Q: What does B3LYP-D3(BJ) give for MeSi(NMe2)3 at 260 °C?
A: The reaction energy on the oxide surface is -0.87 eV.